Simulation summary

| compound | symmetry | case | method | remark | result |
|---|---|---|---|---|---|
| HfZrO4 | P-1 | interstitial F, an ordered alloy | r2SCAN meta-GGA | the guest may have taken a host atom's site | fluorine Bader net charge at a total defect charge of +3 -0.79 e; fluorine Bader net charge at a total defect charge of +2 -0.79 e |
| cubic La2O3 | Ia-3 | interstitial F | r2SCAN meta-GGA | - | fluorine Bader net charge at a total defect charge of -1 -0.83 e |